formula; system; functional; remark; result
the gas-phase silylation TaI5 + SiH2Cl2 → Ta(SiHCl2)I4 + HI; -; r²SCAN-D4//ωB97X-D3(BJ); not checked against measurements; enthalpy change of the reaction at 298 K 98.0 kJ mol⁻¹
gas-phase reaction PtF2 → PtF + F; -; rev-vdW-DF2//PBE0-D3(BJ); "not checked against measurements; spin-orbit coupling is treated only roughly"; reaction enthalpy Δ_rH at T = 298 K 488.0 kJ mol⁻¹
gas-phase reaction As(OMe)3 → AsH(OMe)2 + HCHO; -; PBE0-D3(BJ); not checked against measurements; "reaction enthalpy ΔH_r at T = 298 K 134.6 kJ mol⁻¹; reaction entropy change at 298 K, 1 bar 155 J/(mol K)"
reaction of MoO2Cl2 with Si2Cl6 to form MoO2(SiCl3)Cl and SiCl4 in the gas phase; -; PBE0-D3(BJ)//ωB97X-D3(BJ); "not checked against measurements; a species has a lower, rearranged form"; enthalpy change of the reaction at 298 K 30.2 kJ mol⁻¹
gas-phase reaction HN(CH3)2 + SiH(NH2)3 → H2 + Si(NH2)3(N(CH3)2); "second reactant: a molecular model of a hydride on nitride; surface modeled: silicon nitride"; r²SCAN-D4//ωB97X-D3(BJ); not checked against measurements; enthalpy change of the reaction at 298 K -64.4 kJ mol⁻¹
gas-phase reaction W(OMe)6 + NH3 → W(NH2)(OMe)5 + MeOH; -; CCSD(T)//PBE0-D3(BJ); not checked against measurements; reaction enthalpy ΔH_r at T = 298 K 49.9 kJ mol⁻¹
gas-phase reaction ZnH(NiPr2) → ZnH2 + iPrN=CMe2; -; PBE0-D3(BJ); not checked against measurements; "reaction enthalpy ΔH_r at T = 298 K 100.7 kJ mol⁻¹; reaction entropy change at 298 K, 1 bar 156 J/(mol K)"
gas-phase reaction SiCl3(CH2CH2CH3) + cyclo[OSiH2OSiH2OSiH2OSiH2] → SiCl2(CH2CH2CH3)(OSiH2OSiH2OSiH2OSiH2Cl); "second reactant: a molecular model of a siloxane ring of four Si; surface modeled: silica"; r²SCAN-D4//ωB97X-D3(BJ); not checked against measurements; enthalpy change of the reaction at 298 K -29.7 kJ mol⁻¹
gas-phase ligand exchange SiH3N(CH3)2 + AlH(CH3)2 → SiH4 + Al(N(CH3)2)(CH3)2; -; r²SCAN-D4//ωB97X-D3(BJ); not checked against measurements; enthalpy change of the reaction at 298 K -56.7 kJ mol⁻¹
reaction of ZnCl2 with SiHCl3 to form Zn(SiCl3)Cl and HCl in the gas phase; -; PBE0-D3(BJ)//ωB97X-D3(BJ); not checked against measurements; enthalpy change of the reaction at 298 K 80.8 kJ mol⁻¹
gas-phase reaction Hdmpd → dmpd + H; Hdmpd: 2,4-dimethyl-1,3-pentadiene, dmpd: 2,4-dimethylpentadienyl; r²SCAN+rVV10//PBE0-D3(BJ); not checked against measurements; reaction enthalpy Δ_rH at T = 298 K 322.1 kJ mol⁻¹
the gas-phase reaction SnI4 + H2S → SnI3(SH) + HI; -; CCSD(T)//PBE0-D3(BJ); not checked against measurements; reaction enthalpy ΔH_r at T = 298 K 46.2 kJ mol⁻¹
gas-phase reaction Nb(CH3)3Cl2 → Nb(CH3)3Cl + Cl; -; ωB97M-V//PBE0-D3(BJ); not checked against measurements; reaction enthalpy Δ_rH at T = 298 K 365.3 kJ mol⁻¹
gas-phase reaction cyclo[CH2CH2CH2CH2CH2] → cyclo[CH2CH2CH2CHCH] + H2; -; ωB97M-V//PBE0-D3(BJ); not checked against measurements; reaction enthalpy Δ_rH at T = 298 K 116.0 kJ mol⁻¹
gas-phase oxidative addition Ru(dmbd)(CO)2 + H2 → RuH2(dmbd)(CO)2; dmbd: 2,3-dimethylbutadiene; PW6B95-D3(BJ)//ωB97X-D3(BJ); "the same calculation in ωB97M-V missed its lab check on transition metals' reaction enthalpies; a species has a lower, rearranged form; the path may end in a higher isomer of the product"; enthalpy change of the reaction at 298 K -37.7 kJ mol⁻¹
gas-phase reaction CH2NH → CHNH + H; -; r²SCAN+rVV10//PBE0-D3(BJ); not checked against measurements; reaction enthalpy Δ_rH at T = 298 K 381.5 kJ mol⁻¹
gas-phase reaction MoCl4(PMe3)2 + NH3 → MoCl3(NH2)(PMe3)2 + HCl; -; ωB97M(2)//PBE0-D3(BJ); not checked against measurements; reaction enthalpy ΔH_r at T = 298 K 41.5 kJ mol⁻¹
gas-phase reaction WH2Cp2 → WH2Cp + Cp; -; ωB97M-V//PBE0-D3(BJ); "not checked against measurements; unsure, as CCSD(T) disagrees; a ground state's spin is unsure"; reaction enthalpy Δ_rH at T = 298 K 517.8 kJ mol⁻¹
ligand-exchange pathway from WO2Cl2 + Si2H6 to WH(O)2Cl + SiH3SiH2Cl in the gas phase; -; PBE0-D3(BJ)//ωB97X-D3(BJ); not checked against measurements; enthalpy change of the reaction at 298 K 45.0 kJ mol⁻¹
gas-phase reaction Si(CH3)2(N(CH3)2)2 + SiH3NHSiH3 → Si(CH3)2(N(CH3)2)(N(SiH3)2) + HN(CH3)2; "second reactant: a molecular model of an imide bridge; surface modeled: silicon nitride"; r²SCAN-D4//ωB97X-D3(BJ); not checked against measurements; enthalpy change of the reaction at 298 K -20.9 kJ mol⁻¹
gas-phase reaction SiH2(CH3)2 → Si(CH3)2 + H2; -; rev-vdW-DF2//PBE0-D3(BJ); not checked against measurements; reaction enthalpy Δ_rH at T = 298 K 218.1 kJ mol⁻¹
gas-phase oxidative addition MoCp(CO)(NO) + H2O → MoHCp(OH)(CO)(NO); -; PBE0-D3(BJ)//ωB97X-D3(BJ) (ωB97X-V for some structures); the same calculation in ωB97M-V missed its lab check on transition metals' reaction enthalpies; enthalpy change of the reaction at 298 K -69.1 kJ mol⁻¹
the gas-phase reaction Zr(OMe)3(OEt) → ZrH(OMe)3 + MeCHO; -; r²SCAN-D4//PBE0-D3(BJ); not checked against measurements; reaction enthalpy ΔH_r at T = 298 K 231.0 kJ mol⁻¹
gas-phase reaction HfBr4 + H2O → HfBr3(OH) + HBr; -; ωB97M-V//PBE0-D3(BJ); not checked against measurements; "reaction enthalpy ΔH_r at T = 298 K 5.6 kJ mol⁻¹; Gibbs free energy change of the reaction at 298 K and 1 bar -1 kJ mol⁻¹; Gibbs free energy change of the reaction at 500 K and 1 bar -7 kJ mol⁻¹; Gibbs free energy change of the reaction at 700 K and 1 bar -14 kJ mol⁻¹"
gas-phase reaction TiCp2Me2 + H2 → TiCp2HMe + CH4; -; ωB97M-V//PBE0-D3(BJ); not checked against measurements; "reaction enthalpy ΔH_r at T = 298 K -48.9 kJ mol⁻¹; Gibbs free energy change of the reaction at 298 K and 1 bar -59 kJ mol⁻¹; Gibbs free energy change of the reaction at 500 K and 1 bar -64 kJ mol⁻¹; Gibbs free energy change of the reaction at 700 K and 1 bar -68 kJ mol⁻¹"
gas-phase reaction CH2C(NH2)NH2 → CH2C(NH)NH2 + H; -; rev-vdW-DF2//PBE0-D3(BJ); -; reaction enthalpy Δ_rH at T = 298 K 354.6 kJ mol⁻¹
gas-phase reaction AlH2(CH3) → AlH(CH3) + H; -; ωB97M(2)//PBE0-D3(BJ); not checked against measurements; reaction enthalpy Δ_rH at T = 298 K 357.4 kJ mol⁻¹
gas-phase reaction AlH2(MeCp) → AlH + cyclo[C(CH3)CHCH2CHCH]; -; r²SCAN+rVV10//PBE0-D3(BJ); not checked against measurements; reaction enthalpy Δ_rH at T = 298 K 233.3 kJ mol⁻¹
gas-phase reaction SbBr3 + H2O → SbBr2(OH) + HBr; -; r²SCAN-D4//PBE0-D3(BJ); not checked against measurements; reaction enthalpy ΔH_r at T = 298 K 50.7 kJ mol⁻¹
gas-phase ligand exchange SiH3N(CH3)2 + Al(C2H5)3 → SiH3CH2CH3 + Al(N(CH3)2)(C2H5)2; -; r²SCAN-D4//ωB97X-D3(BJ); not checked against measurements; enthalpy change of the reaction at 298 K -55.6 kJ mol⁻¹
gas-phase reaction TaBr5 + SiH4 → TaHBr4 + SiH3Br; -; PBE0-D3(BJ); not checked against measurements; "reaction enthalpy ΔH_r at T = 298 K 32.1 kJ mol⁻¹; reaction entropy change at 298 K, 1 bar 29 J/(mol K)"
gas-phase reaction RhCp(chd) + H2 → RhH(chd) + CpH; chd: 1,3-cyclohexadiene; r²SCAN-D4//PBE0-D3(BJ); not checked against measurements; reaction enthalpy ΔH_r at T = 298 K 239.4 kJ mol⁻¹